Computed values

PET-OMat-S (machine-learned potential) run on Y₂Mg₃Si₂ (No. 12) (remark: without LO-TO splitting) finished: highest phonon wavenumber at q = 0 (without LO–TO splitting) = 385 1/cm
OFR2 run on Ir₂GaB₂ (No. 139) finished: formation energy = -0.31 eV atom⁻¹
DFT-HSE06 run on CdCN₂ (No. 166), under biaxial strain of -1.6% in the (0001) plane (remark: doubtful) finished: harmonic average of the effective mass of holes over crystal directions = 0.818 m_e
HSE12s run on WGe₂ (No. 139), under biaxial strain of +2.4% in the (110) plane finished: average DOS within approximately ±0.2 eV of the Fermi level = 0.150 states/eV per atom, average vF = 5.138 10⁵ m/s, E_strained − E_unstrained = 25.56 meV atom⁻¹, average of the two in-plane principal stresses (tension taken as positive) = 10.77 GPa
DFT (LDA) run on MnGeSe4 (P2/m), spins alternating (010) planes finished: calculated band gap = 0.00 eV
DFT-HSE06 run on Sr2RuFeO6 (C2/m) (remark: doubtful: it includes the strain energy of another functional's geometry) finished: formation energy = -2.04 eV atom⁻¹
MS1 run on CoPt₃Al₁₂ (No. 123), under biaxial strain of -2.25% in the (001) plane finished: average volume per atom = 14.1 Å3/atom
optPBE-vdW run on Zn₂SiSe₄ (No. 227) finished: longitudinal sound velocity vl (polycrystalline) = 4.119 km s⁻¹, vt (polycrystal) = 1.876 km s⁻¹, Debye temperature from elastic wave velocities = 224.1 K
DFT-r2SCAN run on moganite (SiO₂) (No. 15), +1.5% shear, axes [010] and [001] finished: electron effective mass = 0.50 m_e [measured: SiO2 (amorphous): electron mass = 0.5 m_e (film, tunnelling effective mass, thermally grown thin oxide, Fowler-Nordheim tunnelling)]
DD-RSH-CAM run on InAl2N3 (Amm2) finished: calculated band gap = 3.11 eV
rVV10 run on C₉H₆FNO₃S (No. 2) finished: electron effective mass = 3.12 m_e
DFT-r2SCAN run on LuCoPb (P63/mmc) finished: formation energy = -0.12 eV atom⁻¹
DFT-PBEsol run on NbNiMo₄ (No. 65) finished: compression modulus = 238 GPa
DFT-PBEsol run on Co₂FeB₂ (No. 127) finished: orbital part of the moment on the most strongly magnetic element = 0.033 μ_B, VRH Poisson's ratio = 0.350, longitudinal sound velocity vl (polycrystalline) = 7.264 km s⁻¹, vt (polycrystal) = 3.485 km s⁻¹, Debye temperature from elastic wave velocities = 578.7 K
PET-OMat-S (machine-learned potential) run on MnAg₁₀ (No. 12) finished: compression modulus = 85 GPa
DFT (LDA) run on La₃Sb₂Te (No. 164) finished: formation energy = -1.44 eV atom⁻¹
DFT-PBEsol run on Pd₇Cu₂ (No. 12) finished: average volume per atom = 13.9 Å3/atom
HISS+SOC run on fluorite-type PtSn₂, under biaxial strain of -1.5% in the (111) plane finished: calculated band gap = 0.00 eV
DFT-HSE06 run on MgSc2SnN4 (Pmm2) finished: calculated band gap = 1.80 eV
r²SCAN+D3(BJ) run on CuAsSe₄ (No. 12) finished: formation energy = 0.02 eV atom⁻¹
MACE-MPA-0 (machine-learned potential) run on Co₂PdFe₄ (No. 107) (remark: without LO-TO splitting) finished: highest phonon wavenumber at q = 0 (without LO–TO splitting) = 246 1/cm
DFT-r2SCAN run on UFe₄Si₄ (No. 87), under biaxial strain of +1.2% in the (001) plane (remark: not the ground state) finished: average DOS within approximately ±0.2 eV of the Fermi level = 0.738 states/eV per atom, DOS spin polarization near EF = -32.77 %, largest local spin magnetic moment μ_spin = 2.388 μ_B
DFT-r2SCAN run on Ca₂SSe (No. 122) finished: Hill shear modulus = 6.68 GPa, aggregate Young's modulus Y (VRH) = 18.94 GPa, stiffness matrix element C11 = 42.48 GPa, stiffness matrix element C12 = 36.51 GPa, stiffness matrix element C13 = 36.50 GPa
GAM run on C₇H₁₀O₅ (No. 1) finished: calculated lowest direct band-gap energy E_dir = 4.796 eV